## regular Si-Si bond with an added O atom near the SiO2/Si0.5Ge0.5(001) interface, Si0.5Ge0.5 strained to Si, Si0.5Ge0.5 side of interface 1, d = 1.6 Å
HISS results
remark: one site in one model; shallow levels aren't counted
stable charge across the gap of Si0.5Ge0.5: 0.00 e